First-principles data

Co_Cu at the (211) twin boundary in θ-CuAl2, replacing copper 3.1 Å from the grain-boundary plane, one solute atom for every 0.74 nm² | DFT-r2SCAN (remark: not checked against measurements) | segregation energy from a substitutional site in bulk CuAl2 (negative if bound): -0.32 eV